a-InGaZnO (In:Ga:Zn = 2:2:1), Ga atom (bonded to 4 O; to 5 O without the defect; 3.69 Å from the defect) at interstitial H (charge -1; as a hydroxyl; nearest metals Ga at 2.3 Å, In at 2.5 Å, In at 2.7 Å, In at 2.9 Å and Zn at 3.2 Å) by LAK on r2SCAN geometries (remark: such values missed their lab check; a learned potential made the glass; metals trap two of the electrons, and in HSE06 such forms are almost never as stable as charge +1) => ⁷¹Ga quadrupole coupling constant (C_Q) -17.4 MHz
the gas-phase reaction ReO3Et → ReO3 + Et by a collision-limit estimate on ωB97M(2)//PBE0-D3(BJ) (remark: not checked against measurements) => upper limit of log10 k∞ (k∞ in s⁻¹) at 200 °C -16.9, upper limit of log10 k∞ (k∞ in s⁻¹) at 300 °C -10.5, upper limit of log10 k∞ (k∞ in s⁻¹) at 400 °C -6.1
bare (001) surface of C54-TiSi₂, O atom (bonded to N, and to Ti of the surface) of intact adsorbed NO, coverage 0.64 × 10¹⁴ cm⁻² by PBEsol ΔSCF on r2SCAN+rVV10 geometries (remark: its lab check passed, but had no case like this; the thin slab distorts; the surface is metastable, as it has a lower form; at best metastable, as a reacted form is lower) => Fermi-referenced O 1s XPS binding energy calibrated to a single measured peak 531.06 eV
CH₃C(C)CC(CH₃)CHO(ads) → CH₃C(C)CC(CH₃)CO(ads) + H(ads) on the Ru(101̄1) surface by optB88-vdW//rev-vdW-DF2 (remark: the same calculation in rev-vdW-DF2 missed its lab check) => energy barrier for the surface reaction from the adsorbed initial state 0.18 eV
a single Cu adatom at a B step (with a triangular microfacet), with Mn in every second site of its edge, of Cu(111) by transition-state theory on PBEsol (remark: the same calculation in r2SCAN+rVV10 missed its lab check on barriers; the added element's arrangement is assumed; the prefactor is assumed, and may be tenfold off) => per-path rate constant for interlayer exchange down the step at 25 °C 2.6e+10 s⁻¹, per-path rate constant for interlayer exchange down the step at 100 °C 6.1e+10 s⁻¹
half-Heusler MgPtSb (F-43m) by HSE06 (remark: not checked against measurements) => spin-summed Fermi surface area 26.7 Å⁻², v_F (Fermi-surface average) 10.4 ×10⁵ m/s, g(E_F), electronic density of states per atom at the Fermi level 0.357 states/(eV atom)
CH3C(C)CH2 adsorbed on Rh(111) by optB88-vdW//rev-vdW-DF2 (remark: the same calculation in rev-vdW-DF2 missed its lab check) => ΔE_form (ref. CH₄(g) and H₂(g)) 2.99 eV
gaseous Zn(OH)(hfac), name: (hexafluoroacetylacetonato)(hydroxo)zinc by ωB97M-V without VV10//ωB97X-D3(BJ) => total dipole moment 1.91 D
hafnium zirconate (No. 7), Fe(Hf) defect, polar orthorhombic phase, Hf and Zr in alternate (001) planes, charge 0, spin 3, about C1 symmetry, nucleus: O with 1 Hf at 2.04 Å, 1 Fe at 2.07 Å and 1 Zr at 2.15 Å, 2.07 Å from the atom with the most spin by HSE06 (remark: a lower, rearranged state exists) => atomic p spin population ρ_p (PAW sphere) 0.140 electrons
baddeleyite (zirconium oxide), Pᵢ defect by r2SCAN with HSE06 band edges (remark: a lower state may be missing) => upper limit of the stable charge-state range 5 e, lower end of the stable charge-state range -3 e
wurtzite AlN alloyed with Mg and Mo at 12.5% and 4.17% of the cation sites, respectively, zero stress, one Al₄₀Mg₆Mo₂N₄₈ special quasirandom structure (SQS), single-domain by LDA (remark: not checked against measurements) => piezoelectric stress coefficient e33 2.08 C/m2, piezoelectric stress coefficient e31 -0.68 C/m2, piezoelectric stress coefficient e15 -0.31 C/m2, effective piezoelectric stress coefficient e31,f of a clamped film -1.54 C/m2
electron-attachment-induced dissociation of gaseous GeS into Ge⁻ and a neutral sulfur atom by ωB97M-V//ωB97X-D3(BJ) (remark: not checked against measurements) => minimum energy thermochemically required for the reaction at 0 K 4.41 eV
gaseous NCO, name: the neutral radical of the isocyanato ligand by ωB97M-V without VV10//ωB97X-D3(BJ) => total dipole moment 0.68 D
heavily lutetium-doped In₂O₃ (Ia-3) with 6.25% indium-site substitution (1.9×10²¹ cm⁻³), neutral dopant in a periodic supercell, site coordinated by 6 O, undoped r2SCAN lattice parameters, site symmetry 2, without SOC by LAK on r2SCAN geometries (remark: the same calculation in HSE06 missed its lab check; another form is close in energy, and other methods may prefer it) => calculated E_g(doped) − E_g(undoped), taken between host-like band edges 0.188 eV
interstitial O in amorphous Ga-Zn oxide (Ga:Zn = 5:1), at a site where it rests at charge 0 as a peroxide ion, with O bonded to Ga at 1.82 Å, and O bonded to Zn at 1.92 Å, Ga at 1.92 Å, Fermi level at the conduction band minimum, against ½O2 by HISS (remark: a learned potential made the glass; not checked against measurements, and a related check on crystals missed; a single hole may be bound too weakly; one site in one model) => energy of formation for charge state -1 -0.45 eV
an adlayer of ZrCp on Si-terminated ZrSi2(021) (axes c < a < b), 1.53 nm² cell by r2SCAN+rVV10//rev-vdW-DF2 (remark: not checked against measurements) => average formation energy per adsorbate at a coverage of 0.7 nm⁻², relative to bulk Zr and gas-phase CH₄ and H₂ 3.26 eV, average formation energy per adsorbate at a coverage of 1.3 nm⁻², relative to bulk Zr and gas-phase CH₄ and H₂ 3.27 eV, average formation energy per adsorbate at a coverage of 2.0 nm⁻², relative to bulk Zr and gas-phase CH₄ and H₂ 3.37 eV, average formation energy per adsorbate at a coverage of 2.6 nm⁻², relative to bulk Zr and gas-phase CH₄ and H₂ 3.57 eV, average formation energy per adsorbate at a coverage of 3.3 nm⁻², relative to bulk Zr and gas-phase CH₄ and H₂ 3.85 eV, average formation energy per adsorbate at a coverage of 3.9 nm⁻², relative to bulk Zr and gas-phase CH₄ and H₂ 4.08 eV
AsH3 adsorbed on bare Si(100), with buckled dimers (p(2×2)), coverage 0.85 per nm², reacted: split into AsH2 (on Si) and H (on Si), 1 As-H bond opened by ωB97M-V//r2SCAN+rVV10 (remark: the same calculation in r2SCAN+rVV10 missed its lab check; other products may be lower) => energy change on reactive adsorption of the gas-phase molecule (negative if exothermic) -2.13 eV
an extra Ga atom in phosphosilicate glass with one P to eight Si, charge +2, Fermi level at mid-gap, mean over cells' lowest sites by r2SCAN+rVV10 on r2SCAN geometries (remark: not checked against measurements; the glass is a bond-switching model) => E_sol vs. bulk Ga 2.93 eV, solution energy relative to an isolated Ga atom -0.10 eV
HfO₂(1̄11) (monoclinic, fluorinated, F coverage 18.3 nm⁻²), surface Hf atom (bonded to 3 O and 4 F, and to S of the adsorbate; 2.1 Å below the adsorbate-free surface's top heavy atom) beside intact adsorbed EtSH, coverage 0.76 × 10¹⁴ cm⁻² by HSE06 ΔSCF on r2SCAN+rVV10 geometries (remark: its lab check passed, but had no case like this; the surface is metastable, as it has a lower form; a bond of the surface opens; less sure for a transition metal in a compound) => Hf 4f7/2 BE shift from the substrate signal 0.88 eV
α-Ta2C (P-3m1), r2SCAN structure by r2SCAN + Boltzmann transport with a constant mean free path (remark: not checked against measurements) => orbital magnetoresistance with the field perpendicular to the current (three-axis average, field × mean free path = 100 T nm) 1.8 %, orbital magnetoresistance with the field perpendicular to the current (three-axis average, field × mean free path = 1000 T nm) 75 %, longitudinal orbital MR (three-axis average, field × mean free path = 100 T nm) 1.2 %, longitudinal orbital MR (three-axis average, field × mean free path = 1000 T nm) 41 %
a-InGaZnO (In:Ga:Zn = 4:2:3), O atom (bonded to 1 In, 2 Ga and 1 Zn; 2.94 Å from the defect) at interstitial H (charge -1; as H on metal; nearest metals In at 1.9 Å, In at 1.9 Å, Zn at 3.5 Å, Zn at 3.5 Å and In at 3.6 Å) by HSE06 on r2SCAN geometries (remark: such values missed their lab check; a learned potential made the glass; usually not the lowest form at this charge; includes a lasting rearrangement of the glass) => nuclear quadrupole coupling constant C_Q of ¹⁷O -1.72 MHz
clean TiN (100) facet, bis(ethylcyclopentadienyl)ruthenium adsorbed on a full inhibitor layer of butyltrihydroxysilane (bound by Si(nBu)(OH)3 → SiC4H11O3* + ½ H2; 5.6 per nm²), less one molecule per cell,, 1.78 nm² supercell, gas pressure 10 Pa by transition-state theory on rev-vdW-DF2//r2SCAN+rVV10 (remark: not checked against measurements; with estimated vibrations) => log10 of the fractional coverage of physisorbed or chemisorbed intact molecules in equilibrium with the gas at 250 °C, not counting reactions -9.5
a-InGaZnO (In:Ga:Zn = 1:3:2), O atom (bonded to 1 Ga and 3 Zn; 3.38 Å from the defect) at an O vacancy (charge 0; the missing O was bonded to 1 In, 1 Ga and 2 Zn; nearest metals Ga at 1.4 Å, Zn at 1.4 Å, In at 2.5 Å, Zn at 2.7 Å and Zn at 3.4 Å) by r²SCAN (remark: not checked against measurements; a learned potential made the glass; with the core hole its sign may differ) => initial-state chemical shift of the O 1s binding energy from its mean in the defect-free film 0.33 eV, O 1s binding energy shift in the initial-state approximation, relative to the same atom without the defect 0.14 eV
gas-phase reaction HfF2(OH)2 → HfF(OH)2 + F by a collision-limit estimate on PBE0-D3(BJ) (remark: not checked against measurements) => upper limit of log10 k∞ (k∞ in s⁻¹) at 200 °C -54.6, upper limit of log10 k∞ (k∞ in s⁻¹) at 300 °C -42.2, upper limit of log10 k∞ (k∞ in s⁻¹) at 400 °C -33.5